First-principles data

r2SCAN meta-GGA predicts that a free-standing 2D crystal of NbSe2 has a lattice constant a of 3.480 Å, a mean distance to the nearest neighbour of 2.606 Å and a height between the outermost atoms of 3.319 Å.